Computed values

formula; case; method; remark; harmonic free energy of adsorption at 10 Pa (200 °C) [eV]; harmonic free energy of adsorption at 10 Pa (300 °C) [eV]; harmonic free energy of adsorption at 10 Pa (400 °C) [eV]
MoF₅ on Si-terminated tetragonal MoSi₂(112); -; RPBE//rev-vdW-DF2; the same calculation in rev-vdW-DF2 missed its lab check on binding energies; -0.30; -0.01; 0.28
CH₃CHO/Rh(111); -; rev-vdW-DF2; "this method missed its lab check on binding energies; some starts fell apart, so it may be short-lived"; 0.36; 0.63; 0.90
SiH₃F on the Si/Ti-terminated C54 TiSi₂(131) surface (a < b < c setting); -; RPBE//rev-vdW-DF2; the same calculation in rev-vdW-DF2 missed its lab check on binding energies; 0.59; 0.84; 1.09
Al(dmap)I2 adsorbed on Al-terminated θ-CuAl2(001); dmap: 1-dimethylamino-2-propoxide; rev-vdW-DF2; "this method missed its lab check on binding energies; some starts fell apart, so it may be short-lived"; -0.70; -0.41; -0.12
BHCl₂/Ni(111); -; RPBE//rev-vdW-DF2; the same calculation in rev-vdW-DF2 missed its lab check on binding energies; 0.81; 1.07; 1.32
MoCl₃/Mo(110); -; rev-vdW-DF2; "this method missed its lab check on binding energies; some starts fell apart, so it may be short-lived"; -3.48; -3.19; -2.90
SiH₃N(CH₃)₂ on Si-terminated TiSi(210) (b < c < a setting); -; rev-vdW-DF2; this method missed its lab check on binding energies; -0.19; 0.10; 0.40
cyclo[CH2CH2CH2CH2CH2CH2] adsorbed on Ru(10-11); -; r2SCAN+rVV10//rev-vdW-DF2; the same calculation in rev-vdW-DF2 missed its lab check on binding energies; 0.18; 0.41; 0.64
MoOBr adsorbed on the Mo/N-terminated (001) surface of β-Mo₂N; -; rev-vdW-DF2; this method missed its lab check on binding energies; -4.49; -4.19; -3.89
C₂H₄/Co(0001); -; optB88-vdW//rev-vdW-DF2; the same calculation in rev-vdW-DF2 missed its lab check on binding energies; 0.14; 0.39; 0.63
Al(CH₃CH(CH₃)O)I2 on the Al-terminated Al₃Ti(110) surface; -; optB88-vdW//rev-vdW-DF2; the same calculation in rev-vdW-DF2 missed its lab check on binding energies; -1.47; -1.17; -0.88
adsorbed Si₃H₈ on Si-terminated Mo₃Si(110); -; rev-vdW-DF2; this method missed its lab check on binding energies; -0.71; -0.41; -0.10